DFT results

| Compound | Space group | Method | Inverse screening radius [Å⁻¹] |
|---|---|---|---|
| RbBS3 | P21/c | a fit to the RPA's screening (on r²SCAN's bands) | 1.25 |
| ZnAlPSe | Pmn21 | a fit to the RPA's screening (on r²SCAN's bands) | 1.22 |
| tetragonal GeO2 | - | a fit to the RPA's screening (on r²SCAN's bands) | 1.52 |
| CdGeN2 | I-42d | a fit to the RPA's screening (on r²SCAN's bands) | 1.42 |
| CsInBr4 | I-4 | a fit to the RPA's screening (on r²SCAN's bands) | 1.18 |
| MgS | F-43m | a fit to the RPA's screening (on r²SCAN's bands) | 1.19 |
| SrAgP | P63/mmc | a fit to the RPA's screening (on r²SCAN's bands) | 1.26 |
| In2SnBr6 | R3 | a fit to the RPA's screening (on r²SCAN's bands) | 1.16 |
| Cs5(N3)Se2 | I4/mcm | a fit to the RPA's screening (on r²SCAN's bands) | 1.06 |
| SrAgAs | P63/mmc | a fit to the RPA's screening (on r²SCAN's bands) | 1.23 |
| TlCl | Pm-3m | a fit to the RPA's screening (on r²SCAN's bands) | 1.23 |
| defect chalcopyrite HgGa2Te4 | I-4 | a fit to the RPA's screening (on r²SCAN's bands) | 1.16 |
| hexagonal perovskite RbMgH3 | P63/mmc | a fit to the RPA's screening (on r²SCAN's bands) | 1.20 |
| RbYTe4 | P4/nbm | a fit to the RPA's screening (on r²SCAN's bands) | 1.15 |
| BaCd2P2 | P-3m1 | a fit to the RPA's screening (on r²SCAN's bands) | 1.24 |
| rhombohedral perovskite CsGeI3 | - | a fit to the RPA's screening (on r²SCAN's bands) | 1.07 |